DFT results

| compound | space group | method | excess enthalpy over a mechanical mixture of Cm InGa$_2$P$_3$ and Cm InGa$_2$As$_3$ [meV/atom] |
|---|---|---|---|
| In$_2$Ga$_4$As$_5$P | Cm, No. 8 | DFT-PBEsol | 2.545 |